First-principles data

HSE06 on r2SCAN geometries gives an In atom (bonded to 5 O; 3.86 Å from the defect) at an O vacancy (charge 0; the missing O was bonded to 1 In, 1 Ga and 1 Zn; nearest metals In at 1.6 Å, Ga at 1.7 Å, Zn at 2.2 Å, Zn at 3.0 Å and Ga at 3.6 Å) in InGaZnO4 in the amorphous state (remark: such values missed their lab check, which had only other elements; a learned potential made the glass) a ¹¹⁵In quadrupole coupling C_Q (eQV_zz/h) of 192 MHz.